crystal, system, functional, remark, result
a free-standing (110) film of 4 cation layers cut from rutile (P42/mnm) TiO2, "2×1 cell, with 2 HF taken up on each face per 38 Å² cell", LDA on r2SCAN+rVV10 geometries, not checked against measurements, "surface formation energy (mean of both faces, relative to the crystal and free HF at 0 K) -0.50 J m-2; adsorption energy per HF relative to the bare film (negative if favorable) -1.520 eV"
reactant complex of the gas-phase protolysis MoCp(CO)2(NO) + HCOOH → Mo(HCOO)(CO)2(NO) + CpH, in the singlet electronic state, r2SCAN-D4//ωB97X-D3(BJ), not checked against measurements, enthalpy change from the free reactants at 298 K -26.0 kJ/mol